Calculated properties

crystal  case  functional  remark  ²⁵Mg principal hyperfine coupling constant of smallest magnitude [MHz]  magnesium-25 hyperfine interaction along the principal axis of second-strongest coupling [MHz]  ²⁵Mg principal hyperfine coupling constant of largest magnitude [MHz]
periclase (magnesium oxide)  pair made of nitrogen incorporated on the oxygen sublattice and lithium incorporated on the magnesium sublattice, charge 0, spin 1, about C2v symmetry, nucleus: Mg with 5 O at 2.00 to 2.09 Å and 1 N at 2.25 Å, 2.25 Å from the atom with the most spin  HSE06  the isotropic part lacks core polarization  -0.96  1.48  1.49